At the r²SCAN+rVV10 level, the reaction O-SiH3* + H2Se → O-SiH2(SeH)* + H2 (co-reactant's ligand exchange; following O-H* + SiH3(NiPr2) → O-SiH3* + HNiPr2; the grafted Si is bonded to one O of the surface) on (101) face of α-cristobalite (SiO₂) bearing 4.9 single silanols (≡Si–OH) per square nanometre (1.63 nm² supercell) (remark: not checked against measurements) shows a reactant adsorption energy (negative if bound) of -0.39 eV, a final-state energy with the by-product desorbed, referenced to the isolated reactants of -0.72 eV, a ΔE from infinitely separated reactants to infinitely separated products for the best of the sites tested of -0.82 eV, a relative energy of the adsorbed product state before desorption (separated reactants = 0) of -0.81 eV and a gaseous product desorption energy of 0.09 eV.